Simulation summary

Task: estimate the DFT-PBE result for ordered W₀.₅Mo₀.₅Zn₆ in R3̄m (-4.5% biaxial strain parallel to (0001)).
Answer: net magnetic moment μ 0.00 μB per atom

Q: What does PBE+D3(BJ) give for HfSSe in R3m (+2% [11̄00] uniaxial strain, lateral dimensions fixed)?
A: The direction-averaged hole mass mh (harmonic mean) is 0.357 m0.

Task: estimate the MACE-MPA-0 (machine-learned potential) result for LiAsZr₂O₆ in P4/mmm.
Answer: lowest ω_opt(Γ) (< 0 if imaginary) -310.5 cm-1

Task: estimate the MACE-MPA-0 (machine-learned potential) result for NbTaNa₂O₆ in P4/mmm.
Answer: Hill shear modulus 99.60 GPa, aggregate Young's modulus Y (VRH) 252.8 GPa, relative energy vs. the Pm polymorph 5.52 meV atom⁻¹, Poisson's ratio (Voigt–Reuss–Hill average) 0.269, aggregate compressional wave velocity VP 7.633 km/s and speed of sound (shear waves, polycrystal) 4.289 km/s